{"compound": "Hf3SiO8", "space_group": "I-42m", "method": "vdW-DF2", "formation energy [eV/atom]": -3.64}
{"compound": "Mg₂FePN₄", "space_group": "Fmm2", "method": "vdW-DF-C09", "remark": "doubtful: it includes the strain energy of another functional's geometry", "formation energy [eV/atom]": -0.83}
{"compound": "wurtzite carborundum", "system": "starting from the wurtzite structure", "method": "GGA-PBEsol", "formation energy [eV/atom]": -0.27, "experiment": "SiC (phase not stated): formation enthalpy = -15 kcal/mol (298 K)"}
{"compound": "C5H4P2O3Te2", "space_group": "P-1", "method": "HSE06+D3(BJ)", "formation energy [eV/atom]": 0.03}
{"compound": "TiPt3", "space_group": "Pmmn", "method": "SOGGA", "formation energy [eV/atom]": -0.84}
{"compound": "Co₂MnNi₆", "space_group": "C2/m", "method": "r2SCAN meta-GGA", "formation energy [eV/atom]": -0.05}
{"compound": "SnMgS2", "space_group": "I-42d", "method": "PET-MAD-S 1.6 (machine-learned potential)", "formation energy [eV/atom]": -0.86}
{"compound": "ordered Mo₀.₅W₀.₅Al₅", "space_group": "P312", "method": "AM05", "remark": "doubtful: it includes the strain energy of another functional's geometry", "formation energy [eV/atom]": -0.20}
{"compound": "Ni2AgAl4", "space_group": "R3m", "method": "r2SCAN meta-GGA", "formation energy [eV/atom]": -0.15}
{"compound": "Ge₃S₅Se", "space_group": "R3", "method": "r2SCAN+rVV10", "formation energy [eV/atom]": -0.32}
{"compound": "Ca₂TiO₄", "space_group": "I4/mmm", "method": "GGA-PBEsol", "formation energy [eV/atom]": -3.18}
{"compound": "Y5Sc3Sb6As2", "space_group": "R-3m", "method": "r2SCAN meta-GGA", "formation energy [eV/atom]": -1.35}